Zn5Sr (P6/mmm) was studied in r2SCAN, where its √⟨u²⟩ per Cartesian component for Sr at 298 K equals 0.096 Å and its √⟨u²⟩ per Cartesian component for Zn at 298 K equals 0.108 Å. Al2Fe3B2 (Cmmm) was studied in r2SCAN, where its √⟨u²⟩ per Cartesian component for Fe at 298 K equals 0.059 Å, its √⟨u²⟩ per Cartesian component for Al at 298 K equals 0.068 Å and its √⟨u²⟩ per Cartesian component for B at 298 K equals 0.064 Å. L10 PtFe (P4/mmm) was studied in r2SCAN, where its √⟨u²⟩ per Cartesian component for Fe at 298 K equals 0.079 Å and its √⟨u²⟩ per Cartesian component for Pt at 298 K equals 0.067 Å. Within r2SCAN, CaPd3In2 (P63/mmc) is found to have a √⟨u²⟩ per Cartesian component for Ca at 298 K of 0.097 Å, a √⟨u²⟩ per Cartesian component for Pd at 298 K of 0.098 Å and a √⟨u²⟩ per Cartesian component for In at 298 K of 0.093 Å. VScBa2O6 (Fm-3m) was studied in r2SCAN, where its √⟨u²⟩ per Cartesian component for Ba at 298 K equals 0.077 Å, its √⟨u²⟩ per Cartesian component for Sc at 298 K equals 0.092 Å, its √⟨u²⟩ per Cartesian component for V at 298 K equals 0.086 Å and its √⟨u²⟩ per Cartesian component for O at 298 K equals 0.082 Å. Within r²SCAN+rVV10, GaInMgSe4 (I-4) is found to have a √⟨u²⟩ per Cartesian component for Mg at 298 K of 0.122 Å, a √⟨u²⟩ per Cartesian component for In at 298 K of 0.115 Å, a √⟨u²⟩ per Cartesian component for Ga at 298 K of 0.108 Å and a √⟨u²⟩ per Cartesian component for Se at 298 K of 0.111 Å. Ga4As3P (P-43m) was studied in r2SCAN, where its √⟨u²⟩ per Cartesian component for Ga at 298 K equals 0.088 Å, its √⟨u²⟩ per Cartesian component for As at 298 K equals 0.081 Å and its √⟨u²⟩ per Cartesian component for P at 298 K equals 0.081 Å. AlCrO3 (R-3) was studied in r²SCAN+U, where its √⟨u²⟩ per Cartesian component for Al at 298 K equals 0.055 Å, its √⟨u²⟩ per Cartesian component for Cr at 298 K equals 0.050 Å and its √⟨u²⟩ per Cartesian component for O at 298 K equals 0.059 Å.